Simulation summary

ordered SnS₁.₅Se₀.₅, free-standing 2D crystal, +2% biaxial strain in its plane by GGA-PBEsol -> strain energy per atom 8.064 meV per atom, average in-plane stress σ2D (+ tensile, − compressive) 1.614 N/m
tetragonal InGa₂AlAs₄ (space group P4̄m2) by GW (G0W0 from PBE) -> calculated Eg^dir 1.128 eV
rhombohedral HgMgSeTe (space group R3m) by GGA-PBE (remark: without LO-TO splitting) -> top zone-centre optical mode 272 cm⁻¹
orthorhombic HfTiSiGe (space group Pmma) by GGA-PBE -> bulk elastic modulus 116 GPa
trigonal TaSiC₂ (space group P3m1) by rSCAN -> N(E) within ~0.2 eV of EF 0.176 states/eV per atom
monoclinic Y₆ScGaN₈ (space group C2/m) by GGA-PBE -> shortest center-to-vertex distance in the Y coordination polyhedron 2.370 angstrom, maximum first-shell bond length around yttrium 2.467 angstrom
rhombohedral ScGaAl₂O₆ (space group R3) by MACE-MPA-0+D3(BJ) (machine-learned potential) -> formation energy -3.04 eV/atom
trigonal ordered WSe₀.₂₅Te₁.₇₅ (space group P3m1) by rev-vdW-DF2 (remark: doubtful) -> conduction-band effective mass 0.52 m_0
monoclinic ScSbSeTe₂ (space group P2₁/m), -1.5% biaxial strain in the (001) plane by HSE -> calculated Eg^dir 1.545 eV
cubic AuCd (space group Pm3̄m), on the lattice of AuZn by BLYP (remark: doubtful) -> Fermi velocity averaged over the Fermi surface 16.27 10⁵ m/s
tetragonal LuSiGeNbO₈ (space group I4̄m2) by optB88-vdW -> conduction-band effective mass 2.38 m_0
BiSb3Te6, sheet by PBE+D3 -> ionisation energy 4.52 eV